Computed values

With r2SCAN+U shifted to the HSE06 gap, we obtain for orthorhombic cesium nickel indium fluoride (CsNiInF₆) in Imma a RI at 589 nm (along a) of 1.51, a nb(589 nm) of 1.49 and an index of refraction along c at a wavelength of 589 nm of 1.50.

With r2SCAN+rVV10 shifted to the HSE06 gap, we obtain for BaIr2F12 in P-1 a 589 nm index of refraction with vibration direction nearly normal to (001) of 1.82, an index of refraction at 11° to the a-axis for a wavelength of 589 nm of 2.45 and a nb(589 nm) of 2.91.

Calculations on monoclinic sodium zinc hafnium selenide (Na₂ZnHf₂Se₆) in C2/m with r2SCAN+rVV10 shifted to the HSE06 gap yield a refractive index n for 589 nm light polarised normal to (001) of 2.65, a nb(589 nm) of 3.30 and a RI at 589 nm (along a) of 3.40.

With r2SCAN shifted to the HSE06 gap, we obtain for tetragonal potassium barium americium oxide (KBaAmO₄) in I4mm a refractive index at 589 nm (E ⊥ c) of 2.02 and an index of refraction along c at a wavelength of 589 nm of 2.13.

With r2SCAN shifted to the HSE06 gap, we obtain for rhombohedral aluminum trihydride (AlH₃) in R-3c a refractive index at 589 nm (E ⊥ c) of 2.02 and an index of refraction along c at a wavelength of 589 nm of 2.05.

Calculations on Rb3RuF6 in P-1 with r2SCAN shifted to the HSE06 gap yield an index of refraction at 39° to the b-axis for a wavelength of 589 nm of 1.50, an index of refraction at 5° to the a-axis for a wavelength of 589 nm of 1.50 and a n at 589 nm along the indicatrix axis 50° from the crystallographic c axis of 1.51.

With r2SCAN shifted to the HSE06 gap, we obtain for Ac3Mg2TaO9 in P-3m1 a refractive index at 589 nm (E ⊥ c) of 2.08 and an index of refraction along c at a wavelength of 589 nm of 2.10.

Calculations on orthorhombic thallium cerium fluoride (TlCeF₅) in Immm with r2SCAN shifted to the HSE06 gap yield a RI at 589 nm (along a) of 1.52, a nb(589 nm) of 1.61 and an index of refraction along c at a wavelength of 589 nm of 1.68.